* otherwise H-covered Ge(110), band of the twist of BH2 bonded to two Ge (mixed with the wag of H bonded to B and Ge; one mode per cell) at the reacting site after the step B2H6(g) → BH3* + BH3(g) (at two bonded surface atoms (bare Ge and bare Ge)), 1.4 nm² cell: rev-vdW-DF2 (remark: the product may have lower forms) harmonic vibrational frequency 964 cm-1
* amorphous Ga-Zn oxide (Ga:Zn = 2:1), Ga atom (bonded to 4 O; 3.39 Å from the defect) at interstitial H (charge -1; as a hydroxyl; nearest metals Zn at 2.3 Å, Ga at 2.5 Å, Ga at 3.1 Å, Zn at 3.4 Å and Ga at 3.4 Å): r2SCAN (remark: such values missed their lab check; a learned potential made the glass; metals trap two of the electrons) ⁷¹Ga quadrupole coupling constant (C_Q) -16.5 MHz, asymmetry parameter η of the electric field gradient tensor 0.78
* β-Si3N4(0001) terminated with 6.0 NH2 and 6.0 NH groups per nm², reaction N-Zr(C5H5)(NMe2)2* + NH3 + NH3 → N-Zr(C5H5)(NH2)(NMe2)* + HNMe2 + NH3 (co-reactant's ligand exchange; following N-H* + ZrCp(NMe2)3 → N-Zr(C5H5)(NMe2)2* + HNMe2; the grafted Zr is bonded to one NH of the surface), slab area 1.50 nm² per cell: r2SCAN+rVV10 ε_HOMO of the product slab relative to the vacuum level after removal of any volatile product -4.44 eV, position of the reacted slab's lowest empty electronic state relative to E_vac after release of any product gas -0.97 eV, change in outward dipole moment per cell from the pre-reaction to the post-reaction surface (any gaseous product removed) -0.08 e Å
* orthorhombic antimony(III) selenide, Ru interstitial defect: DD-RSH-CAM (remark: a lower state may be missing; a charge may not be stable; a further charge may be stable; this method missed its lab check) maximum stable charge state 3 e
* a-In–Ga–Zn–O with cation ratio In:Ga:Zn = 2:3:1, O atom (bonded to 2 Ga and 1 Zn; 3.10 Å from the defect) at an O vacancy holding one H (charge -1; as H on metal; the missing O was bonded to 1 In, 2 Ga and 1 Zn; nearest metals In at 1.6 Å, Ga at 2.0 Å, Ga at 2.1 Å, Zn at 2.7 Å and Ga at 3.5 Å): LAK on r2SCAN geometries (remark: such values missed their lab check; a learned potential made the glass; it may ionize in a larger cell; metals trap two of the electrons, and in HSE06 such forms are almost never as stable as charge +1) ¹⁷O quadrupole coupling C_Q (eQV_zz/h) 5.21 MHz
* monoclinic hafnium dioxide in No. 14, O vacancy next to a Nb dopant on a Hf site, charge -1, spin 1, on the O site with 4 Hf at a mean 2.20 Å, about C1 symmetry, nucleus: O with 3 Hf at 2.04 to 2.13 Å, 3.52 Å from the atom with the most spin: PBEsol on HSE06 geometries (remark: the sign means little, as η is near 1) ¹⁷O quadrupolar coupling constant C_Q 0.60 MHz
* O vacancy near the amorphous SiO2/β-Ga2O3(-201) interface, 1.7 Å into the β-Ga2O3 layer from interface 1, site with 3 gallium neighbours: HSE06 (remark: one site in one model; a metastable level; a nearby site is lower; a lower state of another sort isn't counted; not converged with the cell's size; this method missed its lab check; includes rebonding) vertical level above valence band of β-Ga2O3 (charge +1 to +2) 1.46 eV, relaxation energy after the vertical transition from charge +1 to +2 1.69 eV, ΔQ = (Σ m_i ΔR_i²)^½ between charge states +2 and +1 8.7 amu^½ Å
* a-In–Ga–Zn–O with cation ratio In:Ga:Zn = 1:1:2, O atom (bonded to 1 In, 1 Ga and 2 Zn; 3.29 Å from the defect) at an O vacancy (charge +2; the missing O was bonded to 4 Zn; nearest metals Zn at 1.9 Å, Zn at 2.2 Å, Zn at 2.4 Å, Zn at 2.7 Å and Zn at 2.9 Å): LAK on r2SCAN geometries (remark: such values missed their lab check; a learned potential made the glass) ¹⁷O quadrupole coupling C_Q (eQV_zz/h) 2.43 MHz